DFT results

At the r²SCAN on HSE06 geometries level, substitutional vanadium on the germanium site in rutile GeO2 (charge -1, spin 1, about D2h symmetry, nucleus: O with 2 Ge at 1.84 Å and 1 V at 1.97 Å, 1.97 Å from the atom with the most spin, mean of 2 alike) shows a ¹⁷O NQCC of 6.01 MHz and a spin-up minus spin-down electron count in the atom's Voronoi cell of 0.003 electrons.

According to r²SCAN on HSE06 geometries, substitutional copper on the yttrium site (Cu_Y) in C-type Y2O3 (charge +1, spin 1/2, on the Y site with 6 O at a mean 2.28 Å, about C1 symmetry, nucleus: O with 1 Cu at 1.90 Å and 3 Y at 2.29 to 2.41 Å, 3.09 Å from the atom with the most spin) has a ¹⁷O NQCC of -6.99 MHz and a spin-up minus spin-down electron count in the atom's Voronoi cell of 0.021 electrons.

At the r²SCAN on HSE06 geometries level, a lithium–indium defect pair (Li_i–In_Hf) in m-HfO2 (charge -1, spin 1/2, about C1 symmetry, nucleus: O with 4 Hf at 2.14 to 2.24 Å, 3.84 Å from the atom with the most spin) (remark: this charge is never the stable one) shows a ¹⁷O NQCC of -0.69 MHz and a spin-up minus spin-down electron count in the atom's Voronoi cell of 0.040 electrons.

At the r²SCAN on HSE06 geometries level, a titanium–fluorine defect pair (Ti_Hf–F_O) in zircon-type HfSiO4 (charge -1, spin 1, about Cs symmetry, nucleus: O with 1 Si at 1.61 Å, 1 Hf at 2.13 Å and 1 Ti at 2.26 Å, 2.26 Å from the atom with the most spin) shows a ¹⁷O NQCC of -2.88 MHz and a spin-up minus spin-down electron count in the atom's Voronoi cell of 0.028 electrons.

According to DD-PBE0 on HSE06 geometries, substitutional palladium on the aluminum site (Pd_Al) in alpha-Al2O3 (space group R-3c, rhombohedral) (charge -1, spin 1, about C3 symmetry, nucleus: O with 4 Al at 1.82 to 2.01 Å, 4.22 Å from the atom with the most spin, mean of 3 alike) (remark: the sign means little, as η is near 1) has a ¹⁷O NQCC of 2.19 MHz.

According to r²SCAN on HSE06 geometries, substitutional rhenium on the gallium site (Re_Ga) in monoclinic Ga2O3 (charge +3, spin 1/2, on the Ga site with 6 O at a mean 2.00 Å, about Cs symmetry, nucleus: O with 1 Re at 1.89 Å and 2 Ga at 1.96 Å, 1.89 Å from the atom with the most spin) has a ¹⁷O NQCC of 3.28 MHz and a spin-up minus spin-down electron count in the atom's Voronoi cell of -0.013 electrons.

At the r²SCAN on HSE06 geometries level, Ta on Hf's site in HfZrO4 (space group Pc) (polar orthorhombic phase, Hf and Zr in alternate (001) planes, charge -1, spin 1, about C1 symmetry, nucleus: O with 2 Zr at 2.12 to 2.25 Å, 1 Hf at 2.16 Å and 1 Ta at 2.17 Å, 2.17 Å from the atom with the most spin) shows a ¹⁷O NQCC of -1.73 MHz and a spin-up minus spin-down electron count in the atom's Voronoi cell of 0.075 electrons.

According to r²SCAN on HSE06 geometries, a vacancy–nitrogen defect pair (Vac_La–N_O) in A-La2O3 (charge -3, spin 1/2, on the O site with 6 La at a mean 2.73 Å, about C1 symmetry, nucleus: O with 4 La at 2.36 to 2.44 Å, 4.72 Å from the atom with the most spin) has a ¹⁷O NQCC of -0.28 MHz and a spin-up minus spin-down electron count in the atom's Voronoi cell of 0.024 electrons.

According to r²SCAN on HSE06 geometries, substitutional chromium on the titanium site (Cr_Ti) in tetragonal SrTiO3 (space group I4/mcm, tetragonal) (charge +1, spin 1/2, about C1 symmetry, nucleus: O with 1 Cr at 1.75 Å, 1 Ti at 2.28 Å and 3 Sr at 2.63 to 2.82 Å, 1.75 Å from the atom with the most spin) (remark: some of the distortion may be the host's own) has a ¹⁷O NQCC of -2.44 MHz and a spin-up minus spin-down electron count in the atom's Voronoi cell of -0.079 electrons.

At the r²SCAN on HSE06 geometries level, an oxygen–tin defect pair (O_i–Sn_In) in bixbyite In2O3 (space group Ia-3, cubic) (charge 0, spin 1/2, on the In site with 6 O at a mean 2.19 Å, about C1 symmetry, nucleus: O with 4 In at 2.08 to 2.25 Å, 2.52 Å from the atom with the most spin) (remark: this charge is never the stable one) shows a ¹⁷O NQCC of 1.15 MHz and a spin-up minus spin-down electron count in the atom's Voronoi cell of 0.030 electrons.

At the r²SCAN on HSE06 geometries level, a magnesium–magnesium defect pair (Mg_Ti–Mg_Ti) in rutile TiO2 (charge -1, spin 1/2, about C1 symmetry, nucleus: O with 3 Ti at 1.91 to 2.05 Å, 2.94 Å from the atom with the most spin) (remark: this charge is never the stable one) shows a ¹⁷O NQCC of 1.64 MHz and a spin-up minus spin-down electron count in the atom's Voronoi cell of 0.036 electrons.

According to r²SCAN on HSE06 geometries, substitutional cobalt on the magnesium site (Co_Mg) in MgO (charge -1, spin 1, about Oh symmetry, nucleus: O with 5 Mg at 2.01 to 2.08 Å and 1 Co at 2.21 Å, 2.21 Å from the atom with the most spin, mean of 6 alike) has a ¹⁷O NQCC of -0.57 MHz and a spin-up minus spin-down electron count in the atom's Voronoi cell of 0.020 electrons.

At the r²SCAN on HSE06 geometries level, Cl on O's site next to Sc on Zr's site in monoclinic ZrO2 (space group P21/c) (charge +1, spin 1/2, on the O site with 3 Zr at a mean 2.09 Å, about C1 symmetry, nucleus: O with 3 Zr at 2.04 to 2.17 Å, 2.65 Å from the atom with the most spin) (remark: this charge is never the stable one) shows a ¹⁷O NQCC of -1.00 MHz and a spin-up minus spin-down electron count in the atom's Voronoi cell of 0.063 electrons.

At the r²SCAN on HSE06 geometries level, a selenium–oxygen defect pair (Se_As–O_As) in GaAs (charge +1, spin 1/2, about Cs symmetry, nucleus: O with 3 Ga at 2.01 to 2.02 Å, part of the defect, 2.98 Å from the atom with the most spin) (remark: this charge is never the stable one) shows a ¹⁷O NQCC of 6.70 MHz and a spin-up minus spin-down electron count in the atom's Voronoi cell of 0.085 electrons.

According to r²SCAN on HSE06 geometries, La on Zr's site next to interstitial H in ZrSiO4 (space group I41/amd) (charge +1, spin 1/2, about C1 symmetry, nucleus: O with 1 Si at 1.67 Å and 2 Zr at 2.24 to 2.29 Å, 2.4 Å from the atom with the most spin) (remark: this charge is never the stable one) has a ¹⁷O NQCC of -3.51 MHz and a spin-up minus spin-down electron count in the atom's Voronoi cell of 0.313 electrons.

At the r²SCAN on HSE06 geometries level, a vacancy–lithium defect pair (Vac_O–Li_Zn) in ZnO (charge 0, spin 1/2, about Cs symmetry, nucleus: O with 4 Zn at 1.94 to 2.00 Å, 3.22 Å from the atom with the most spin, mean of 2 alike) (remark: this charge is never the stable one) shows a ¹⁷O NQCC of -0.81 MHz and a spin-up minus spin-down electron count in the atom's Voronoi cell of 0.034 electrons.